At the r2SCAN level, Al2B3 (R-3m) shows a magnetization M of 0.0 μB per atom.
According to optB86b-vdW, La2RuI2 (R-3m) has a magnetization M of 0.0 μB per atom.
At the r2SCAN level, KLaPtO4 (P-421m) shows a magnetization M of 0.0 μB per atom.
At the r2SCAN level, TaWSi4 (P6222) shows a magnetization M of 0.0 μB per atom.
According to r2SCAN+rVV10, FrHf2N3 (P-3m1) has a magnetization M of 0.0 μB per atom.
At the BEEF-vdW level, LiCuTa2S4 (R-3m) shows a magnetization M of 0.0 μB per atom.
According to r2SCAN, ReOs3B4 (P-6m2) has a magnetization M of 0.0 μB per atom.
According to r2SCAN+rVV10, IrTeI (Pmmn) has a magnetization M of 0.0 μB per atom.
According to r2SCAN+rVV10, RbTa3SnSb4 (P6/mmm) has a magnetization M of 0.0 μB per atom.
According to r2SCAN, RbLiZnO2 (C2/m) has a magnetization M of 0.0 μB per atom.
According to r2SCAN+rVV10, Ba3ZrTi2O9 (P-3m1) has a magnetization M of 0.0 μB per atom.
According to r2SCAN, ScGeAsO6 (P312) has a magnetization M of 0.0 μB per atom.